Crystal, Space group, Case, Theory, Remark, Result, lab value
orthorhombic SnZnN₂, No. 33, "element: N, hole: whole", "r2SCAN, with a whole hole", -, first inflection of the N K edge with a whole hole 398.0 eV; first peak of the N K edge with a whole hole 398.8 eV; cross-section at the first peak of the N K edge with a whole hole 1.351 Mb; tallest peak of the N K edge with a whole hole 402.0 eV, -
Na2Mo2O5(SeO3)2, C2/c, -, HSE06, -, calculated band gap 4.01 eV, -
SnAlCuS₄, No. 91, -, r2SCAN+rVV10, -, volume 18.8 Å³ per atom, -
Cu6InGe, Pmm2, (001) surface, r2SCAN, -, adsorption energy of H2O by r2SCAN -0.43 eV; adsorption energy of NH3 by r2SCAN -0.73 eV; adsorption energy of H2O less that of NH3 by r2SCAN 0.301 eV, -
PtLi₂Sb, No. 216, "face: (1 0 0), rich: Sb", r2SCAN+rVV10, -, surface energy of the lowest termination of (100) at the Sb-rich limit 0.72 J/m²; work function of the lowest termination of (100) at the Sb-rich limit 3.99 eV, -
AlZn₅La₂, No. 38, -, PBEsol, -, density 6.66 g/cm³; energy above competing phases 16 meV/atom; states at Fermi level 0.51 per eV per atom, -
Zn₂TeS, No. 8, -, HSE06, -, calculated least direct gap 2.10 eV, -
MgTlF₃ fluoroperovskite, -, -, r2SCAN+rVV10, -, formation energy -3.10 eV per atom, -
TbSeBr, No. 59, (010)-oriented surface, band alignment in G0W0 (on r2SCAN's bands), 4f levels left out, ionisation energy by G0W0 7.24 eV; electron affinity by G0W0 3.20 eV, -
TaNb2W2, Cmcm, -, r2SCAN, -, density 14.32 g/cm³; energy above competing phases 23 meV/atom; cohesive energy 7.40 eV/atom; states at Fermi level 0.87 per eV per atom, -
Zr2Co17, P63/mmc, (0001) surface, r2SCAN, -, surface energy 2.36 J/m², -
Nb₅Si₃, No. 193, no spin, r2SCAN, -, density 7.02 g/cm³; cohesive energy 6.40 eV/atom; states at Fermi level 0.511 per eV per atom, "Nb5Si3 (hexagonal, P63/mcm): density = 7.05 g/cm³ (stabilized by carbon, nitrogen and boron)"
VCu₃Te₂Se₂, No. 35, -, r2SCAN, -, bulk modulus 37 GPa, -
NdPt3, Pm-3m, -, r2SCAN, 4f moments left out, magnetic moment 0.00 μB per atom, -
TiGeSb, No. 129, -, r2SCAN, -, shear modulus 86 GPa; Young's modulus 203 GPa, -
Zn₃Se₂S, No. 9, (33-1)-oriented surface, r2SCAN+rVV10, -, surface energy 0.60 J/m², -
Ca2Bi2Se5, P-3m1, -, HSE06, -, calculated band gap 1.81 eV, -
Ga₃Ni₂Ge, No. 160, -, r2SCAN, -, shear modulus 45 GPa; Young's modulus 121 GPa, -
Zn₃La₄O₉, No. 14, -, PBEsol, -, density 6.00 g/cm³; energy above competing phases 58 meV/atom, -
Mg2V2O7, P-1, -, r2SCAN, -, shear modulus 44 GPa; Young's modulus 113 GPa, -
LiNi5Si3, P63/mcm, "(0001) surface, no spin", r2SCAN, perhaps lowered by a distortion, surface energy 1.49 J/m², -
Zn₂HgTe₃, No. 9, -, G₀W₀@r2SCAN, -, "calculated excess of the least direct gap over the band gap by G0W0, before the exciton 0.00 eV", -
NiMgGe₂O₆, No. 15, (110)-oriented surface, the study of adsorption in HSE06+D4 (starting from r2SCAN's structures), -, adsorption energy of H by HSE06+D4 0.65 eV, -
NiAs-type BiNi, No. 194, -, PBEsol, -, bulk modulus 107 GPa, -